Formula  System  Functional  Remark  Change in n-type Schottky barrier height (doped − undoped) [eV]
fluorine interstitial at the NiSi(001)/Si(001) interface  at a coverage of 1.12 × 10¹⁴ atoms cm⁻²  HSE06  another sort of site lies lower; a nearly equal site gives another shift; an idealized interface; the same calculation in r2SCAN failed its lab check  0.02